Calculated properties

Q: What does DFT (r2SCAN) give for a Zn atom (bonded to 4 O; 3.84 Å from the defect) at an O vacancy holding two H (charge +2; as one H on metal and a hydroxyl; the missing O was bonded to 3 In and 1 Zn; nearest metals In at 2.2 Å, In at 2.4 Å, Zn at 2.5 Å, In at 3.1 Å and In at 3.2 Å) in a-In–Ga–Zn–O with cation ratio In:Ga:Zn = 1:3:6 (remark: such values missed their lab check; a learned potential made the glass)?
A: The ⁶⁷Zn quadrupole coupling C_Q (eQV_zz/h) is 20.5 MHz and the electric-field-gradient (EFG) asymmetry η is 0.76.

Q: What does DFT (r2SCAN) give for a Zn atom (bonded to 4 O at 1.91 to 2.13 Å) in amorphous GaZnO_x (Ga/Zn = 2/1) (defect-free, quenched sample 6) (remark: such values missed their lab check; a learned potential made the glass; the sign means little, as η is near 1)?
A: The ⁶⁷Zn quadrupole coupling C_Q (eQV_zz/h) is 33.2 MHz and the electric-field-gradient (EFG) asymmetry η is 0.97.

Q: What does DFT (r2SCAN) give for a Zn atom (bonded to 4 O; 3.40 Å from the defect) at an O vacancy (charge +2; the missing O was bonded to 2 Ga and 1 Zn; nearest metals Ga at 1.9 Å, Zn at 2.0 Å, Ga at 2.7 Å, Ga at 3.3 Å and Zn at 3.4 Å) in amorphous GaZnO_x (Ga/Zn = 1/1) (remark: such values missed their lab check; a learned potential made the glass)?
A: The ⁶⁷Zn quadrupole coupling C_Q (eQV_zz/h) is -22.5 MHz and the electric-field-gradient (EFG) asymmetry η is 0.40.

Q: What does HSE06 on r²SCAN geometries give for a Zn atom (bonded to 4 O at 1.93 to 2.01 Å) in amorphous InZnO_x (In/Zn = 2/1) (defect-free, quenched sample 5) (remark: such values missed their lab check; a learned potential made the glass; the sign means little, as η is near 1)?
A: The ⁶⁷Zn quadrupole coupling C_Q (eQV_zz/h) is -14.4 MHz.

Q: What does HSE06 on r²SCAN geometries give for a Zn atom (bonded to 4 O; 3.28 Å from the defect) at interstitial H (charge +1; as a hydroxyl; nearest metals Zn at 2.3 Å, Zn at 2.5 Å, Zn at 2.5 Å, Zn at 2.6 Å and Zn at 2.7 Å) in amorphous Ga-Zn oxide (Ga:Zn = 1:5) (remark: such values missed their lab check; a learned potential made the glass)?
A: The ⁶⁷Zn quadrupole coupling C_Q (eQV_zz/h) is 24.5 MHz.

Q: What does DFT (r2SCAN) give for a Zn atom (with a share of the trapped electrons; neighbours O at 1.90, 1.97 and 2.20 Å; nearest metal Zn at 2.37 Å; 2.38 Å from the defect) at interstitial H (charge -1; as a hydroxyl; nearest metals Zn at 2.4 Å, Zn at 2.4 Å, Ga at 2.5 Å, Zn at 2.9 Å and Zn at 3.1 Å) in amorphous GaZnO_x (Ga/Zn = 1/2) (remark: such values missed their lab check; a learned potential made the glass; metals trap two of the electrons, and in HSE06 such forms are almost never as stable as charge +1; includes a lasting rearrangement of the glass)?
A: The ⁶⁷Zn quadrupole coupling C_Q (eQV_zz/h) is 24.2 MHz and the electric-field-gradient (EFG) asymmetry η is 0.81.

Task: estimate the HSE06 on r²SCAN geometries result for a Zn atom (bonded to 4 O; 2.85 Å from the defect) at an O vacancy holding two H (charge +2; as one H on metal and a hydroxyl; the missing O was bonded to 3 In and 1 Zn; nearest metals Zn at 1.8 Å, In at 2.2 Å, In at 2.3 Å, In at 2.8 Å and In at 3.0 Å) in amorphous In-Zn oxide (In:Zn = 1:1) (remark: such values missed their lab check; a learned potential made the glass).
Answer: ⁶⁷Zn quadrupole coupling C_Q (eQV_zz/h) 11.3 MHz

Task: estimate the LAK on r²SCAN geometries result for a Zn atom (neighbours O at 1.90, 1.95 and 2.08 Å; H at 1.61 Å; nearest metal In at 3.21 Å; 1.61 Å from the defect) at interstitial H (charge -1; as H on metal; nearest metals Zn at 1.6 Å, Ga at 1.8 Å, Zn at 2.9 Å, Ga at 3.0 Å and Ga at 3.3 Å) in a-In–Ga–Zn–O with cation ratio In:Ga:Zn = 1:1:2 (remark: such values missed their lab check; a learned potential made the glass; usually not the lowest form at this charge; includes a lasting rearrangement of the glass).
Answer: ⁶⁷Zn quadrupole coupling C_Q (eQV_zz/h) 19.4 MHz and electric-field-gradient (EFG) asymmetry η 0.76

Task: estimate the HSE06 on r²SCAN geometries result for a Zn atom (with a share of the trapped electrons; neighbours O at 1.95 and 2.00 Å; nearest metal Zn at 2.37 Å; 4.43 Å from the defect) at interstitial H (charge -1; as a hydroxyl; nearest metals Zn at 2.4 Å, Zn at 2.5 Å, Zn at 2.7 Å, Zn at 2.8 Å and Zn at 2.8 Å) in amorphous In-Zn oxide (In:Zn = 1:5) (remark: such values missed their lab check; a learned potential made the glass; it may ionize in a larger cell; metals trap two of the electrons, and in HSE06 such forms are almost never as stable as charge +1).
Answer: ⁶⁷Zn quadrupole coupling C_Q (eQV_zz/h) 42.3 MHz and electric-field-gradient (EFG) asymmetry η 0.41

Q: What does HSE06 on r²SCAN geometries give for a Zn atom (bonded to 4 O at 1.97 to 2.01 Å) in a-In–Ga–Zn–O with cation ratio In:Ga:Zn = 3:2:1 (defect-free, quenched sample 7) (remark: such values missed their lab check; a learned potential made the glass; the sign means little, as η is near 1)?
A: The ⁶⁷Zn quadrupole coupling C_Q (eQV_zz/h) is 16.5 MHz.

Q: What does LAK on r²SCAN geometries give for a Zn atom (neighbours O at 1.93, 2.02 and 2.05 Å; H at 1.59 Å; nearest metal In at 2.82 Å; 1.59 Å from the defect) at an O vacancy holding two H (charge 0; as two H on metals; the missing O was bonded to 1 Ga and 3 Zn; nearest metals Zn at 1.9 Å, Zn at 2.0 Å, Zn at 2.5 Å, Ga at 3.2 Å and Zn at 3.3 Å) in a-In–Ga–Zn–O with cation ratio In:Ga:Zn = 2:1:3 (remark: such values missed their lab check; a learned potential made the glass)?
A: The ⁶⁷Zn quadrupole coupling C_Q (eQV_zz/h) is -27.6 MHz and the electric-field-gradient (EFG) asymmetry η is 0.18.

Q: What does LAK on r²SCAN geometries give for a Zn atom (bonded to 4 O; 3.21 Å from the defect) at an O vacancy holding one H (charge +1; as H on metal; the missing O was bonded to 1 In and 3 Zn; nearest metals Zn at 1.7 Å, Zn at 2.2 Å, In at 2.2 Å, Zn at 2.5 Å and Zn at 3.2 Å) in amorphous In-Zn oxide (In:Zn = 1:3) (remark: such values missed their lab check; a learned potential made the glass)?
A: The ⁶⁷Zn quadrupole coupling C_Q (eQV_zz/h) is 26.0 MHz.